Simulation summary

hybrid DFT (HSE06) predicts that CsKNaBP₂ (P4/nmm, no. 129) has a computed direct band gap of 2.70 eV.